{"formula": "Al(CH3)2Cl* → Al(CH3)Cl* + CH3* on the Al/Cu-terminated θ-CuAl2(101) surface", "xc": "harmonic transition-state theory on rev-vdW-DF2", "remark": "this method missed its lab check on barriers", "200 °C forward rate constant, log10(k/s⁻¹)": 7.8, "300 °C forward rate constant, log10(k/s⁻¹)": 8.6, "400 °C forward rate constant, log10(k/s⁻¹)": 9.2, "log10 kb (s⁻¹ per site, unit coverages) at 300 °C": 8.6, "log10 of the fraction of gas-phase collisions with the surface that lead to reaction at 300 °C": 0.0}
{"formula": "reaction AlH(Cp)* → AlH* + (Cp)* on Al/Ir-terminated IrAl(110)", "xc": "harmonic transition-state theory on RPBE//rev-vdW-DF2", "remark": "an adsorbate's ring lies on the surface, and has nearly left its metal; only an estimate, as no saddle converged", "200 °C forward rate constant, log10(k/s⁻¹)": 5.9, "300 °C forward rate constant, log10(k/s⁻¹)": 7.3, "400 °C forward rate constant, log10(k/s⁻¹)": 8.2}
{"formula": "elementary step Al(N(CH3)2)3(ads) → Al(N(CH3)2)2(ads) + N(CH3)2(ads) on Br-precovered Al3Sc(111) (mixed Al–Sc termination, 7.9 Br nm⁻²)", "case": "in-plane cell area 2.03 nm²", "xc": "harmonic transition-state theory on RPBE//rev-vdW-DF2", "remark": "the surface itself rearranges; the layer rearranges into a higher form than its reference, and a lower one may exist; only an estimate, as no saddle converged; may be too fast, as any rise to the separated fragments isn't counted; the reactant is unbound in this method, so this means little", "200 °C forward rate constant, log10(k/s⁻¹)": -18.8, "300 °C forward rate constant, log10(k/s⁻¹)": -13.6, "400 °C forward rate constant, log10(k/s⁻¹)": -9.9}
{"formula": "elementary step *CH2CCHCCH2 → *CH2CCCCH2 + *H over Sc/Si-terminated ScSi(010) (lattice parameters ordered c < a < b)", "xc": "harmonic transition-state theory on RPBE//rev-vdW-DF2", "200 °C forward rate constant, log10(k/s⁻¹)": 1.2, "300 °C forward rate constant, log10(k/s⁻¹)": 3.3, "400 °C forward rate constant, log10(k/s⁻¹)": 4.8, "log10 kb (s⁻¹ per site, unit coverages) at 300 °C": 1.4}
{"formula": "reaction Al(CH3)2Cl* → Al(CH3)Cl* + CH3* on Al-terminated γ-TiAl(110) precovered with 17.5 Al per nm²", "case": "in-plane cell area 1.37 nm²", "xc": "harmonic transition-state theory on RPBE//rev-vdW-DF2", "remark": "an adsorbed state may be short-lived; the barrier may be too high, as the path starts above the reactants' lowest state; may be too fast, as any rise to the separated fragments isn't counted", "200 °C forward rate constant, log10(k/s⁻¹)": 4.8, "300 °C forward rate constant, log10(k/s⁻¹)": 6.0, "400 °C forward rate constant, log10(k/s⁻¹)": 6.9}
{"formula": "the reaction Al(acac)Cl* → AlCl* + acac* on Al-terminated Ni2Al3(10-11)", "case": "acac: acetylacetonate", "xc": "harmonic transition-state theory on rev-vdW-DF2", "remark": "this method missed its lab check on barriers; no saddle was found on the path", "200 °C forward rate constant, log10(k/s⁻¹)": 2.5, "300 °C forward rate constant, log10(k/s⁻¹)": 4.6, "400 °C forward rate constant, log10(k/s⁻¹)": 6.1, "log10 kb (s⁻¹ per site, unit coverages) at 300 °C": 5.7}
{"formula": "N2H4* → NH2NH* + H* on Rh(211) precovered with 5.6 Cl/nm²", "case": "in-plane cell area 1.07 nm²", "xc": "harmonic transition-state theory on optB88-vdW//rev-vdW-DF2", "remark": "the same calculation in rev-vdW-DF2 missed its lab check on clean surfaces' barriers; the layer rearranges into a higher form than its reference, and a lower one may exist", "200 °C forward rate constant, log10(k/s⁻¹)": 3.1, "300 °C forward rate constant, log10(k/s⁻¹)": 4.9, "400 °C forward rate constant, log10(k/s⁻¹)": 6.1, "log10 kb (s⁻¹ per site, unit coverages) at 300 °C": 6.2}
{"formula": "SiCl4(ads) → SiCl3(ads) + Cl(ads) on tetragonal MoSi2(112) (Si termination, Cl precoverage 8.1 nm⁻²)", "case": "in-plane cell area 1.24 nm²", "xc": "harmonic transition-state theory on rev-vdW-DF2", "remark": "this method missed its lab check on clean surfaces' barriers; the surface itself rearranges; the layer has a lower arrangement that the search missed; the saddle has no imaginary mode on a rigid slab; the layer rearranges into a higher form than its reference, and a lower one may exist; may include a further rebuilding of the surface; the saddle is mainly another motion than the bond's breaking; may be too fast, as any rise to the separated fragments isn't counted", "200 °C forward rate constant, log10(k/s⁻¹)": -14.3, "300 °C forward rate constant, log10(k/s⁻¹)": -9.7, "400 °C forward rate constant, log10(k/s⁻¹)": -6.5}
{"formula": "the reaction IrF6* + Si* → IrF5* + SiF* on Ir(100)", "xc": "harmonic transition-state theory on RPBE//rev-vdW-DF2", "remark": "the path may rise further; only an estimate, as no saddle converged", "common logarithm of the rate constant of the forward reaction in s⁻¹ per site, at 200 °C and unit coverages": 10.4, "common logarithm of the rate constant of the forward reaction in s⁻¹ per site, at 300 °C and unit coverages": 10.7, "common logarithm of the rate constant of the forward reaction in s⁻¹ per site, at 400 °C and unit coverages": 10.9, "log10 kb (s⁻¹ per site, unit coverages) at 300 °C": -16.5}
{"formula": "reaction Si(CH3)2(OCH(CH2N(CH3)2)(CH3))* → Si(CH3)(OCH(CH2N(CH3)2)(CH3))* + CH3* on Ni(111)", "xc": "harmonic transition-state theory on RPBE//rev-vdW-DF2", "200 °C forward rate constant, log10(k/s⁻¹)": 5.3, "300 °C forward rate constant, log10(k/s⁻¹)": 6.6, "400 °C forward rate constant, log10(k/s⁻¹)": 7.5, "log10 kb (s⁻¹ per site, unit coverages) at 300 °C": 6.0}
{"formula": "the reaction CHCHCH* → C2H2* + CH* on Al/Cu-terminated η2-CuAl(001) (axes b < c < a)", "xc": "harmonic transition-state theory on rev-vdW-DF2", "remark": "this method missed its lab check on barriers; the surface itself rearranges", "200 °C forward rate constant, log10(k/s⁻¹)": -9.0, "300 °C forward rate constant, log10(k/s⁻¹)": -5.2, "400 °C forward rate constant, log10(k/s⁻¹)": -2.5, "log10 kb (s⁻¹ per site, unit coverages) at 300 °C": -0.6}
{"formula": "reaction MoO2(acac)2* → MoO(acac)2* + O* on Mo(321)", "case": "acac: acetylacetonate", "xc": "harmonic transition-state theory on optB88-vdW//rev-vdW-DF2", "remark": "the same calculation in rev-vdW-DF2 missed its lab check on barriers; the barrier may be far too high, as the path may not begin at the reactant's lowest pose", "200 °C forward rate constant, log10(k/s⁻¹)": 6.6, "300 °C forward rate constant, log10(k/s⁻¹)": 7.9, "400 °C forward rate constant, log10(k/s⁻¹)": 8.8, "log10 kb (s⁻¹ per site, unit coverages) at 300 °C": -2.1}
{"formula": "splitting of surface-bound Ta(NH3)F5 into surface-bound TaF5 and NH3 on the nitrogen-terminated (10-11) face of the epsilon phase of TaN", "xc": "harmonic transition-state theory on r²SCAN+rVV10//rev-vdW-DF2", "remark": "the same calculation in rev-vdW-DF2 missed its lab check on barriers", "200 °C forward rate constant, log10(k/s⁻¹)": 5.1, "300 °C forward rate constant, log10(k/s⁻¹)": 6.8, "400 °C forward rate constant, log10(k/s⁻¹)": 8.0, "log10 kb (s⁻¹ per site, unit coverages) at 300 °C": 1.6}
{"formula": "reaction W(cyclo[CCHCHCHCHCH])* → W* + cyclo[CCHCHCHCHCH]* on Si-terminated tetragonal WSi2(112) precovered with 14.5 Si per nm²", "case": "in-plane cell area 1.24 nm²", "xc": "harmonic transition-state theory on optB88-vdW//rev-vdW-DF2", "remark": "the same calculation in rev-vdW-DF2 missed its lab check on clean surfaces' barriers; the surface itself rearranges; the layer rearranges into a higher form than its reference, and a lower one may exist; the search may have missed a lower arrangement of the layer", "200 °C forward rate constant, log10(k/s⁻¹)": 5.3, "300 °C forward rate constant, log10(k/s⁻¹)": 6.8, "400 °C forward rate constant, log10(k/s⁻¹)": 7.9}
{"formula": "the reaction Si3H8* → SiH3SiH2* + SiH3* on Co/Si-terminated CoSi(100) precovered with 3.4 CO per nm²", "case": "1.17 nm² cell", "xc": "harmonic transition-state theory on optB88-vdW//rev-vdW-DF2", "remark": "the same calculation in rev-vdW-DF2 missed its lab check on clean surfaces' barriers; it may split as it lands; the barrier may be too low, as DFT didn't follow the whole path", "200 °C forward rate constant, log10(k/s⁻¹)": 7.1, "300 °C forward rate constant, log10(k/s⁻¹)": 8.2, "400 °C forward rate constant, log10(k/s⁻¹)": 8.9}
{"formula": "Si2H6* dissociation to SiH3SiH2* + H* on the (110) face of Si-terminated Mo3Si carrying 3.7 N(CH3)2 per nm²", "case": "in-plane cell area 1.35 nm²", "xc": "harmonic transition-state theory on r²SCAN+rVV10//rev-vdW-DF2", "remark": "the same calculation in rev-vdW-DF2 missed its lab check on clean surfaces' barriers; the layer rearranges into a higher form than its reference, and a lower one may exist; an adsorbate has partly split; an adsorbed state may be short-lived; the saddle has no imaginary mode on a rigid slab; the search may have missed a lower arrangement of the layer", "200 °C forward rate constant, log10(k/s⁻¹)": 11.9, "300 °C forward rate constant, log10(k/s⁻¹)": 12.1, "400 °C forward rate constant, log10(k/s⁻¹)": 12.2}
{"formula": "SiCl4* → SiCl3* + Cl* on Si-terminated C54-TiSi2(111) with 13.2 F/nm² preadsorbed", "case": "in-plane cell area 1.36 nm²", "xc": "harmonic transition-state theory on optB88-vdW//rev-vdW-DF2", "remark": "the same calculation in rev-vdW-DF2 missed its lab check on clean surfaces' barriers; the surface itself rearranges; the layer rearranges into a lower form than its reference; the layer has a lower arrangement that the search missed; the barrier may be too high, as the path starts above the reactants' lowest state; counts from the reactant's rearranged layer; the top may be too high, as its layer is in a higher form than the reactant's; the search may have missed a lower arrangement of the layer; may include a further rebuilding of the surface; the layer is metastable; may be too fast, as any rise to the separated fragments isn't counted", "200 °C forward rate constant, log10(k/s⁻¹)": -18.3, "300 °C forward rate constant, log10(k/s⁻¹)": -13.0, "400 °C forward rate constant, log10(k/s⁻¹)": -9.3}
{"formula": "the reaction Al(CH3)2Cl2* → Al(CH3)2Cl* + Cl* on Al-terminated D023-ZrAl3(110)", "xc": "harmonic transition-state theory on r²SCAN+rVV10//rev-vdW-DF2", "remark": "the same calculation in rev-vdW-DF2 missed its lab check on barriers", "200 °C forward rate constant, log10(k/s⁻¹)": 6.8, "300 °C forward rate constant, log10(k/s⁻¹)": 7.8, "400 °C forward rate constant, log10(k/s⁻¹)": 8.5, "log10 kb (s⁻¹ per site, unit coverages) at 300 °C": 4.2}
{"formula": "Si(CH3)(OC(CH3)(CHC(CH3)(O)))* → SiOC(CH3)(CHC(CH3)(O))* + CH3* on Pt(111)", "xc": "harmonic transition-state theory on r²SCAN+rVV10//rev-vdW-DF2", "remark": "the same calculation in rev-vdW-DF2 missed its lab check on barriers; the barrier may be too low, as DFT didn't follow the whole path", "200 °C forward rate constant, log10(k/s⁻¹)": -1.0, "300 °C forward rate constant, log10(k/s⁻¹)": 1.3, "400 °C forward rate constant, log10(k/s⁻¹)": 2.9, "log10 kb (s⁻¹ per site, unit coverages) at 300 °C": 5.8}
{"formula": "the reaction Ni(CH2CHCH2)(Cp)* + H* → Ni(CH2CHCH2)* + CpH* on Ni-terminated δ-Ni2Si(100) (axes b < a < c)", "xc": "harmonic transition-state theory on RPBE//rev-vdW-DF2", "remark": "an adsorbate's ring lies on the surface, and has nearly left its metal", "common logarithm of the rate constant of the forward reaction in s⁻¹ per site, at 200 °C and unit coverages": 5.6, "common logarithm of the rate constant of the forward reaction in s⁻¹ per site, at 300 °C and unit coverages": 6.8, "common logarithm of the rate constant of the forward reaction in s⁻¹ per site, at 400 °C and unit coverages": 7.7}
{"formula": "reaction Hf(NH2)Cp2* + H* → Hf(NH2)(Cp)* + CpH* on Hf/N-terminated HfN(100)", "xc": "harmonic transition-state theory on rev-vdW-DF2", "remark": "this method missed its lab check on barriers; the saddle is only one stage's, and another may be higher; a lower path, on which other bonds change too, may exist; the barrier may be far too high, as the path may not begin at the reactant's lowest pose; DFT didn't follow the whole path", "common logarithm of the rate constant of the forward reaction in s⁻¹ per site, at 200 °C and unit coverages": -10.1, "common logarithm of the rate constant of the forward reaction in s⁻¹ per site, at 300 °C and unit coverages": -6.2, "common logarithm of the rate constant of the forward reaction in s⁻¹ per site, at 400 °C and unit coverages": -3.5, "log10 kb (s⁻¹ per site, unit coverages) at 300 °C": -2.8}
{"formula": "Langmuir–Hinshelwood step Al(CH3)3* + WO2Cl2* → Al(CH3)3Cl* + WO2Cl* on W(110)", "xc": "harmonic transition-state theory on optB88-vdW//rev-vdW-DF2", "remark": "the same calculation in rev-vdW-DF2 missed its lab check on barriers; a pose with a barely broken bond is lower; close to its periodic image, so may depend on the cell's size; only an estimate, as no saddle converged; further bonds break past the saddle", "common logarithm of the rate constant of the forward reaction in s⁻¹ per site, at 200 °C and unit coverages": -5.2, "common logarithm of the rate constant of the forward reaction in s⁻¹ per site, at 300 °C and unit coverages": -2.0, "common logarithm of the rate constant of the forward reaction in s⁻¹ per site, at 400 °C and unit coverages": 0.3}
{"formula": "the reaction Al(CH3)3* → Al(CH3)2* + CH3* on Al/Co-terminated CoAl(110) precovered with 3.3 PF3 per nm²", "case": "0.91 nm² cell", "xc": "harmonic transition-state theory on rev-vdW-DF2", "remark": "this method missed its lab check on clean surfaces' barriers; it may split as it lands; no saddle, as the path falls straight to the products; DFT didn't follow the whole path", "200 °C forward rate constant, log10(k/s⁻¹)": 10.9, "300 °C forward rate constant, log10(k/s⁻¹)": 11.3, "400 °C forward rate constant, log10(k/s⁻¹)": 11.6}
{"formula": "the reaction CH3NH2* → CH2NH2* + H* on Si/Ti-terminated Ti5Si3(0001)", "xc": "harmonic transition-state theory on rev-vdW-DF2", "remark": "this method missed its lab check on barriers; the program warned about an electronic state", "200 °C forward rate constant, log10(k/s⁻¹)": 8.4, "300 °C forward rate constant, log10(k/s⁻¹)": 9.1, "400 °C forward rate constant, log10(k/s⁻¹)": 9.6, "log10 kb (s⁻¹ per site, unit coverages) at 300 °C": -6.4, "log10 of the fraction of gas-phase collisions with the surface that lead to reaction at 300 °C": 0.0}